First-principles data

## C14 MoBe$_{2}$, relaxed using the r2SCAN functional
r²SCAN + spin-orbit coupling results
mean Fermi velocity: 4.40 ×10⁵ m/s

## fluorite-type PtGa$_{2}$ (Fm$\bar{3}$m), relaxed using the r2SCAN functional
LAK results
mean Fermi velocity: 12.1 ×10⁵ m/s